First-principles data

With HSE06-D3(BJ)//r²SCAN+rVV10 with a CCSD(T) cluster correction, we obtain for the etch step (*Si)(*SiH)2SiH + HBr(g) → (*Si)(*SiH)2SiBr + H2(g) (HBr replacing H) on Si(110), with one H on each top Si atom (1.25 nm² cell) (remark: r2SCAN+rVV10 missed its lab check on barriers) an E(TS) − E(adsorbed reactants) of 1.48 eV, a transition-state energy minus the sum of the isolated reactant energies of 1.35 eV and an activation energy of the reverse reaction starting from the adsorbed products of 1.50 eV. With rev-vdW-DF2//r²SCAN+rVV10, we obtain for the etch step (*Ge)3GeH + H2O(g) → (*Ge)2GeH(OH) + *GeH (H2O breaking the Ge-Ge back bond) on Ge(111) surface with each topmost Ge atom bonded to one H atom (1.25 nm² cell) (remark: r2SCAN+rVV10 missed its lab check on barriers) an E(TS) − E(adsorbed reactants) of 1.92 eV, a transition-state energy minus the sum of the isolated reactant energies of 1.81 eV, a back-reaction barrier of 0.90 eV and an overall activation energy (maximum energy increase from any state to any subsequent state) of 1.92 eV. With r²SCAN+rVV10, we obtain for the reaction O-H* + SiMe2(NMe2)2 → O-SiMe2(NMe2)* + HNMe2 (first ligand exchange) on amorphous SiO2 surface with an OH density of 4.1 nm⁻² (1.45 nm² cell) (remark: this method missed its lab check on barriers; a higher saddle may lie on the way; one patch of a glass that a learned potential made; the saddle covers only a later part of the step) an activation energy from the start of the reaction path of 0.60 eV and a ΔE‡ measured from the infinitely separated reactants of -0.75 eV. Calculations on the etch step Cl2(g) → Cl (on 1 O) + Cl (on 3 Y) (Cl2 breaking its Cl-Cl bond) on bare bixbyite Y2O3(111) slab (1.94 nm² cell) with r²SCAN+rVV10 (remark: not checked against measurements; no saddle was found; the barrier from the intact adsorbed state is unknown) yield an activation energy relative to the start of the reaction path of 0.00 eV. Calculations on the reaction GaCH3(g) + H* → GaH(CH3)* (insertion in a surface bond) at a surface Al atom on H-passivated AlN(0001) (H on three top atoms in four, 1.00 nm² cell) with ωB97M-V//r²SCAN+rVV10 (remark: not checked against measurements; the saddle may be that of another motion) yield a surface reaction barrier from the adsorbed reactant, E_act of 1.58 eV and a ΔE‡ measured from the infinitely separated reactants of -1.07 eV. With r²SCAN+rVV10, we obtain for the reaction MoOCl4 → MoOCl3* + Cl* at a full inhibitor layer of butylphosphonic acid (bound by BuPO3H2 → PC4H10O3* + ½ H2; 5.6 per nm²) on bare TiN(100) (1.78 nm² cell) (remark: not checked against measurements; a surface atom is drawn up, over an unknown barrier; from a constrained structure, not a true saddle; its electronic state is in doubt; the adsorbed precursor is ionized, so this holds only at about one per cell) an ETS − EIS, with the adsorbed state as initial state (IS) of 6.04 eV. With r²SCAN+rVV10, we obtain for the reaction WF6 → WF5* + F* (dissociative adsorption) on Mo(110) clean surface (1.12 nm² cell) (remark: this method missed its lab check on barriers; a barrierless path may exist; a higher saddle may lie on the way; other bonds change too; the saddle covers only a later part of the step) an activation energy from the start of the reaction path of 0.01 eV, a ΔE‡ measured from the infinitely separated reactants of -2.83 eV and a reverse barrier height Eb,rev of 1.21 eV. Calculations on the reaction O-H* + (O)2Hf(C5H5)(NMe2)* → (O)3Hf(C5H5)* + HNMe2 (later ligand exchange; following O-H* + HfCp(NMe2)3 → O-Hf(C5H5)(NMe2)2* + HNMe2 and then O-H* + O-Hf(C5H5)(NMe2)2* → (O)2Hf(C5H5)(NMe2)* + HNMe2; the grafted Hf is bonded to three O of the surface) on monoclinic HfO2(-111) with hydroxyl coverages of 2.3 OH/nm² (terminal) and 2.3 OH/nm² (bridging) (1.31 nm² cell) with r²SCAN+rVV10 (remark: this method missed its lab check on barriers) yield an E_act of 1.35 eV, a reverse reaction barrier relative to the adsorbed product state of 1.25 eV and an overall energy barrier including desorption (largest rise from any state to a later one) of 1.47 eV. With RPBE//r²SCAN+rVV10, we obtain for the reaction O-H* + O-Sn(NMe2)3* → (O)2Sn(NMe2)2* + HNMe2 (later ligand exchange; following O-H* + Sn(NMe2)4 → O-Sn(NMe2)3* + HNMe2; the grafted Sn is bonded to one O and one OH of the surface) on wurtzite ZnO(0001) with a bridging hydroxyl coverage of 5.6 OH/nm² (1.08 nm² cell) (remark: r2SCAN+rVV10 missed its lab check on barriers; the polar slab has an unscreened field) an E_act of 0.02 eV, a reverse reaction barrier relative to the adsorbed product state of 0.80 eV and an overall energy barrier including desorption (largest rise from any state to a later one) of 0.02 eV. Calculations on the reaction O-H* + Ru(EtCp)2 → O-Ru(EtCp)* + EtCpH (Ru(EtCp)2 = bis(ethylcyclopentadienyl)ruthenium) on β-phase Si3N4(0001) covered by 6.0 OH and 6.0 NH per nm² (1.50 nm² cell) with ωB97M-V//r²SCAN+rVV10 (remark: r2SCAN+rVV10 missed its lab check on barriers; the slab has a lower form) yield an ETS − EIS, with the adsorbed state as initial state (IS) of 2.08 eV and a transition-state level, with the zero of energy at the separated reactants of 1.09 eV. Calculations on the reaction Cl* + SiH3Me → H* + SiH2MeCl (SiH3Me = methylsilane) on chlorine-passivated Si0.5Ge0.5(100)-(2×1) surface with a single Cl on every dimer atom (1.22 nm² cell) with ωB97M-V//r²SCAN+rVV10 (remark: r2SCAN+rVV10 missed its lab check on barriers; one random arrangement of the alloy) yield an ETS − EIS, with the adsorbed state as initial state (IS) of 1.23 eV and a transition-state level, with the zero of energy at the separated reactants of 1.01 eV. Calculations on the reaction SiMe3(NMe2) → SiMe3* + NMe2* (dissociative adsorption) on bare (101) surface of anatase TiO2 (1.16 nm² cell) with RPBE//r²SCAN+rVV10 (remark: r2SCAN+rVV10 missed its lab check on barriers) yield a surface reaction barrier from the adsorbed reactant, E_act of 1.10 eV, a ΔE‡ measured from the infinitely separated reactants of 1.57 eV, a reverse barrier height Eb,rev of 0.87 eV and an overall activation energy, largest rise from any state to a later one of 1.57 eV. With HSE06-D3(BJ)//r²SCAN+rVV10, we obtain for the reaction [C6H6N]* + MoCl5 → Cl* + [C6H6N]MoCl4 at a full inhibitor layer of aniline (bound by aniline + OH* → C6H6N* + H2O; 3.9 per nm²), less one molecule per cell, on amorphous Ta2O5 surface with an OH density of 4.7 nm⁻² (1.27 nm² cell) (remark: not checked against measurements; an unconfirmed saddle; one patch of a glass that a learned potential made; the adsorbed precursor is ionized, so this holds only at about one per cell; the slab has a lower form) an ETS − EIS, with the adsorbed state as initial state (IS) of 0.42 eV. With r²SCAN+rVV10, we obtain for the ligand transfer F* + AlCl(CH3)2 → CH3* + AlFCl(CH3), which hands CH3 to a top Ga atom (originally bonded to 3 F and 2 O) on fluorinated β-Ga2O3(010), with 11.6 F per nm² (1.37 nm² cell) (remark: this method missed its lab check on barriers; a higher saddle may lie on the way; the saddle covers only a later part of the step; the saddle may be that of another motion; the surface is metastable, as it has a lower form) an activation energy from the initial state of 0.09 eV, a relative energy of the transition state, with the separated reactants as zero of -2.61 eV and an overall barrier including desorption (largest rise from any state to a later one) of 1.89 eV. Calculations on the reaction H* + H* → H2(g) (recombinative desorption) at the two atoms of one dimer (Ga-H and As-H) on otherwise clean GaAs(001)-c(4×4)α (the dimer is the middle one of its block, 1.28 nm² cell) with RPBE//r²SCAN+rVV10 (remark: r2SCAN+rVV10 missed its lab check on barriers; the surface rearranged as it relaxed) yield an E_act of 1.20 eV and a reverse reaction barrier relative to the adsorbed product state of 1.42 eV. Calculations on the etch step Cl2(g) → 2 Cl (each on 3 W) (Cl2 breaking its Cl-Cl bond) on bare WC(0001), ending in W (0.88 nm² cell) with r²SCAN+rVV10 (remark: not checked against measurements; no saddle was found) yield an activation energy from the initial state of 0.00 eV. Calculations on the etch step HCl(g) → Cl (on 1 Al) + H (on 3 Al) (HCl breaking its H-Cl bond) on bare Al(111) (1.10 nm² cell) with r²SCAN+rVV10 (remark: not checked against measurements) yield a forward activation barrier starting from the adsorbed reactant of 0.24 eV, a relative energy of the transition state, with the separated reactants as zero of 0.06 eV and a transition-state energy relative to the final state, ETS − EFS of 1.21 eV. With optB88-vdW//r²SCAN+rVV10, we obtain for the reaction Mo(C6H6)2 → C12H11Mo* + H* (by C-H scission) on OH-terminated a-WO3 (4.1 OH/nm²) as a model for tungsten native oxide (1.46 nm² cell) (remark: r2SCAN+rVV10 missed its lab check on barriers; a higher saddle may lie on the way; a lower path may exist; an electron probably moves on adsorption; may be too low, as electrons probably enter the slab's coarsely sampled conduction band; one patch of a glass that a learned potential made; the adsorbed molecule is an ion; the path was followed in a higher electronic state) an ETS − EIS, with the adsorbed state as initial state (IS) of 1.67 eV. Calculations on the reaction C6H15OSi* + H* → C6H16OSi at a full inhibitor layer of butyl(dimethylamino)dimethylsilane (bound by SiMe2(nBu)(NMe2) + H* → SiC6H15* + C2H7N; 2.7 per nm²) on amorphous Al2O3 with 7.2 OH per nm² (1.11 nm² cell) with rev-vdW-DF2//r²SCAN+rVV10 (remark: r2SCAN+rVV10 missed its lab check on layers' densities and losses; one patch of a glass that a learned potential made; the slab has a lower form) yield a ΔE‡ of 0.36 eV, a ΔE_rxn (adsorbed products) of 0.22 eV, an E_rxn, separated final state of 1.29 eV and an energy cost of desorbing the volatile by-product of 1.08 eV. Calculations on the reaction O-H* + SiMe3(NMe2) → O-SiMe3* + HNMe2 (SiMe3(NMe2) = (dimethylamino)trimethylsilane) on (0001) face of 4H-SiC with a single OH on every outermost silicon (0.98 nm² cell) with optB88-vdW//r²SCAN+rVV10 (remark: r2SCAN+rVV10 missed its lab check on barriers; a higher saddle may lie on the way; on the hexagonally stacked one of this polytype's two terraces) yield an ETS − EIS, with the adsorbed state as initial state (IS) of 1.62 eV and a transition-state level, with the zero of energy at the separated reactants of 0.85 eV. With r²SCAN+rVV10, we obtain for the reaction GeH4(g) → GeH3* + H* (dissociative adsorption) at the two atoms of one dimer (bare Si and bare Si) on clean Si(001)-(2×1) surface with one P substituted just below the reaction site (2.36 nm² cell) (remark: this method missed its lab check on barriers) a surface reaction barrier from the adsorbed reactant, E_act of 0.31 eV, a ΔE‡ measured from the infinitely separated reactants of -0.11 eV and a reverse barrier height Eb,rev of 2.36 eV. With r²SCAN+rVV10, we obtain for the reaction MoOCl4 → MoOCl3* + Cl* on hydroxylated monoclinic ZrO2 (-111) surface with a bridging OH density of 4.5 nm⁻² (1.33 nm² cell) (remark: this method missed its lab check on barriers; includes a rearrangement of the surface) an ETS − EIS, with the adsorbed state as initial state (IS) of 0.92 eV. Calculations on the reaction Si-CH3 + H2 → Si-H + CH4 of one molecule with one Si-CH3 bond in organosilicate glass (SiCOH) with one methyl group to three Si (modelled as Si30C10O55H30) (at the bond with the lowest transition state found) with rev-vdW-DF2 on r²SCAN+rVV10 geometries (remark: barely checked against measurements; the glass is a bond-switching model; probably about 0.2 eV too low, to judge by coupled cluster on molecules) yield a transition-state energy above the molecule's lowest state beside the bond of 2.50 eV. Calculations on the reaction Mo(NMe2)4 → C8H23MoN4* + H* (by C-H scission; Mo(NMe2)4 = tetrakis(dimethylamido)molybdenum) on bare (001) face of TiSi2 in the C54 structure (Strukturbericht notation) (1.57 nm² cell) with rev-vdW-DF2//r²SCAN+rVV10 (remark: r2SCAN+rVV10 missed its lab check on barriers; other bonds change too; the slab has a lower form) yield an ETS − EIS, with the adsorbed state as initial state (IS) of 0.71 eV and a transition-state level, with the zero of energy at the separated reactants of -3.56 eV. With rev-vdW-DF2//r²SCAN+rVV10, we obtain for the reaction O-H* + ZrCp(NMe2)3 → O-Zr(C5H5)(NMe2)2* + HNMe2 (first ligand exchange) on hydroxylated hexagonal La2O3(0001), with 10.0 OH per nm² (1.20 nm² cell) (remark: r2SCAN+rVV10 missed its lab check on barriers) a surface reaction barrier from the adsorbed reactant, E_act of 0.28 eV, a ΔE‡ measured from the infinitely separated reactants of -0.84 eV, a reverse reaction barrier relative to the adsorbed product state of 0.73 eV and an overall energy barrier including desorption (largest rise from any state to a later one) of 0.44 eV.